{"compound": "the gas-phase ion-pair formation e⁻ + Ru(chd) → Ru⁻ + chd⁺ + e⁻", "system": "chd: 1,3-cyclohexadiene", "method": "r2SCAN-D4//ωB97X-D3(BJ)", "remark": "not checked against measurements; an atom's spin-orbit lowering may be too small", "0 K thermochemical threshold energy [eV]": 9.33}
{"compound": "the gas-phase dissociative ionization e⁻ + BH2(SiMe3) → BH(SiMe3) + H⁺ + 2 e⁻", "method": "CCSD(T)//ωB97X-D3(BJ)", "remark": "not checked against measurements", "0 K thermochemical threshold energy [eV]": 17.86}